At the rVV10 level, In₄TeSeS₂ (space group Cm, #8) shows an E_f of -0.5 eV atom⁻¹. At the r2SCAN meta-GGA level, SnTi₂Hf (space group Pmmm, #47) shows an E_f of -0.2 eV atom⁻¹. At the MACE-MPA-0+D3(BJ) (machine-learned potential) level, Al₂PSb (space group R3m, #160) shows an E_f of -0.3 eV atom⁻¹. At the r2SCAN meta-GGA level, GaScN₂ (space group Amm2, #38) shows an E_f of -1.1 eV atom⁻¹.